Calculations on tetragonal intermetallic Sc4Au6LiCu (space group I4mm, No. 107) with HSEsol yield a cell volume per atom of 17.3 Å^3/atom.

Calculations on orthorhombic cadmium platinum tin oxide CdPtSn2O6 (space group Cmmm, No. 65) (P = 3 GPa) with r2SCAN meta-GGA yield a cell volume per atom of 12.4 Å^3/atom.